Computed values

When Mg on Si's site next to interstitial O in 4H-SiC [P63mc] (4H polytype, charge -1, spin 1/2, on the quasi-cubic site of Si, about Cs symmetry, nucleus: C with 4 Si at 1.86 to 1.90 Å, 2.83 Å from the atom with the most spin, mean of 2 alike) is calculated with PBEsol on HSE06 geometries, the A_iso(¹³C) is 18.8 MHz, the ¹³C anisotropic hyperfine parameter b (A∥ = a + 2b) is 4.18 MHz and the net spin within the atom's Voronoi cell is 0.040 electrons.